DFT results

We ran HSE06 on Cu2BeSnS4 [I-42m] and found that its volume is 18.5 Å³ per atom. We ran r2SCAN on Zn3PdSc4 [Im-3m, cubic] and found that its shear modulus is 49 GPa and its Young's modulus is 124 GPa. When Rh4MgSc3(111) surface [Im-3m, cubic] is calculated with r2SCAN, the surface energy is 2.06 J/m². We ran r2SCAN on RuZnLaSrO6 [P21, monoclinic] (temperature: 300) (remark: without scattering by spins) and found that its lattice thermal conductivity in its best direction at 300 K by the Boltzmann equation in r2SCAN is 3.33 W/(m K), its mean lattice thermal conductivity with one isotope of each element at 300 K by the Boltzmann equation in r2SCAN is 3.14 W/(m K), its lattice thermal conductivity along a at 300 K by the Boltzmann equation in r2SCAN is 3.33 W/(m K), its lattice thermal conductivity along b at 300 K by the Boltzmann equation in r2SCAN is 2.93 W/(m K) and its lattice thermal conductivity along c at 300 K by the Boltzmann equation in r2SCAN is 3.12 W/(m K).